According to DFT (r2SCAN), Ca2Sc3O6 (space group C2/m) has an average distance from the O site to its 5 nearest neighbors of 2.248 angstrom.